crystal & case & theory & mean length of its F-Cu bonds to the surface (before the kick) [Å] & initial Bader charge of the F recoil atom [e] & average Bader charge on the bonded Cu neighbours prior to recoil [e] \\
\hline
F-modified Cu(111) (4.6 F nm⁻² added to the bare surface) & recoil ejection of F from the surface, kick along the outward normal to the F atom, which has 3 F-Cu bonds to the surface and is outermost, 0.66 nm² cell at 0 K & r²SCAN & 2.07 & -0.71 & 0.20 \\